{"formula": "a-GaZnO (Ga:Zn = 1:5)", "case": "nearest metal to an H on metal at an O vacancy holding one H (charge -1; with two electrons trapped on metals)", "xc": "HSE06 ΔSCF on r2SCAN geometries", "remark": "not checked against measurements; a learned potential made the glass; without the cell's charged background, about 0.2 eV higher per unit of positive charge; some sites may ionize in a larger cell; some sites aren't minima in HSE06; most sites are probably less stable than at charge +1", "mean Zn 2p core-level binding-energy shift over 19 Zn sites (relative to the Zn mean in the defect-free film) [eV]": 0.05, "lower end of the range of Zn 2p binding-energy shifts ΔEb at 19 Zn sites (zero at the Zn mean of the film without defects) [eV]": -0.50, "highest zinc 2p binding-energy shift among the 19 sites occupied by zinc, with that element's mean in the defect-free film taken as zero [eV]": 0.44, "site-averaged zinc 2p core-electron binding energy shift (ΔCEBE) for the 4 sites bonded to 2 oxygen and 1 hydrogen atoms, relative to the zinc mean in the defect-free film [eV]": 0.21, "site-averaged zinc 2p core-electron binding energy shift (ΔCEBE) for the 14 sites bonded to 3 oxygen and 1 hydrogen atoms, relative to the zinc mean in the defect-free film [eV]": 0.01}
{"formula": "a-InZnO (In:Zn = 1:3)", "case": "Zn atom (neighbours O at 1.96, 2.07 and 2.09 Å; H at 1.67 Å; nearest metal Zn at 2.84 Å; 1.67 Å from the defect) at an O vacancy holding one H (charge -1; as H on metal; the missing O was bonded to 3 In and 1 Zn; nearest metals In at 1.6 Å, In at 2.0 Å, Zn at 2.3 Å, In at 2.7 Å and In at 3.6 Å)", "xc": "HSE06 ΔSCF on r2SCAN geometries", "remark": "not checked against measurements; a learned potential made the glass; it may ionize in a larger cell; metals trap two of the electrons, and in HSE06 such forms are almost never as stable as charge +1; without the cell's charged background, about 0.2 eV higher per unit of positive charge", "XPS chemical shift ΔEb of the Zn 2p level relative to its mean in the defect-free film [eV]": -0.05}
{"formula": "amorphous indium gallium zinc oxide with an atomic ratio of In:Ga:Zn = 2:1:2", "case": "Zn atom (with a share of the trapped electrons; neighbours O at 1.89, 1.89 and 1.93 Å; nearest metal Zn at 2.85 Å; 2.54 Å from the defect) at an O vacancy (charge 0; the missing O was bonded to 1 In and 3 Zn; nearest metals Zn at 1.5 Å, In at 1.9 Å, Zn at 2.3 Å, Zn at 2.5 Å and Zn at 3.7 Å)", "xc": "r2SCAN ΔSCF", "remark": "not checked against measurements; a learned potential made the glass", "XPS chemical shift ΔEb of the Zn 2p level relative to its mean in the defect-free film [eV]": 0.51}
{"formula": "amorphous indium gallium zinc oxide with an atomic ratio of In:Ga:Zn = 1:3:6", "case": "Zn atom (neighbours O at 2.01, 2.02, 2.04 and 2.07 Å; H at 1.69 Å; nearest metal Ga at 2.76 Å; 1.69 Å from the defect) at interstitial H (charge -1; as H on metal; nearest metals Zn at 1.7 Å, Ga at 1.7 Å, Zn at 2.5 Å, Zn at 2.9 Å and Zn at 3.1 Å)", "xc": "r2SCAN ΔSCF", "remark": "not checked against measurements; a learned potential made the glass; usually not the lowest form at this charge; without the cell's charged background, about 0.2 eV higher per unit of positive charge", "XPS chemical shift ΔEb of the Zn 2p level relative to its mean in the defect-free film [eV]": -0.28}
{"formula": "a-InZnO (In:Zn = 1:1)", "case": "Zn atom (with a share of the trapped electrons; neighbours O at 1.87, 1.94 and 2.05 Å; nearest metal In at 2.71 Å; 2.23 Å from the defect) at an O vacancy (charge 0; the missing O was bonded to 1 In and 3 Zn; nearest metals In at 1.5 Å, Zn at 1.9 Å, Zn at 2.2 Å, Zn at 2.9 Å and Zn at 3.3 Å)", "xc": "r2SCAN ΔSCF", "remark": "not checked against measurements; a learned potential made the glass", "XPS chemical shift ΔEb of the Zn 2p level relative to its mean in the defect-free film [eV]": -0.03}
{"formula": "a-InZnO (In:Zn = 1:2)", "case": "Zn atom (neighbours O at 1.98, 2.00 and 2.02 Å; H at 1.62 Å; nearest metal Zn at 2.80 Å; 1.62 Å from the defect) at an O vacancy holding two H (charge 0; as two H on metals; the missing O was bonded to 1 In and 3 Zn; nearest metals Zn at 1.8 Å, In at 1.8 Å, Zn at 2.2 Å, Zn at 2.7 Å and In at 3.2 Å)", "xc": "LAK ΔSCF on r2SCAN geometries", "remark": "not checked against measurements; a learned potential made the glass", "XPS chemical shift ΔEb of the Zn 2p level relative to its mean in the defect-free film [eV]": 0.11}
{"formula": "amorphous indium gallium zinc oxide with an atomic ratio of In:Ga:Zn = 1:3:2", "case": "Zn atom (neighbours O at 1.91, 2.01, 2.07 and 2.08 Å; nearest metal Ga at 3.08 Å; 2.51 Å from the defect) at interstitial H (charge +1; as a hydroxyl; nearest metals Zn at 2.5 Å, Zn at 2.5 Å, In at 2.6 Å, In at 2.7 Å and In at 2.8 Å)", "xc": "LAK ΔSCF on r2SCAN geometries", "remark": "not checked against measurements; a learned potential made the glass; without the cell's charged background, about 0.2 eV higher per unit of positive charge", "XPS chemical shift ΔEb of the Zn 2p level relative to its mean in the defect-free film [eV]": 0.51}
{"formula": "amorphous Ga-Zn oxide (Ga:Zn = 2:1)", "case": "Zn atom (neighbours O at 1.87, 1.94 and 2.01 Å; H at 1.63 Å; nearest metal Ga at 3.00 Å; 1.63 Å from the defect) at interstitial H (charge -1; as H on metal; nearest metals Zn at 1.6 Å, Zn at 1.7 Å, Zn at 2.8 Å, Ga at 3.0 Å and Zn at 3.1 Å)", "xc": "HSE06 ΔSCF on r2SCAN geometries", "remark": "not checked against measurements; a learned potential made the glass; usually not the lowest form at this charge; without the cell's charged background, about 0.2 eV higher per unit of positive charge", "XPS chemical shift ΔEb of the Zn 2p level relative to its mean in the defect-free film [eV]": -0.31}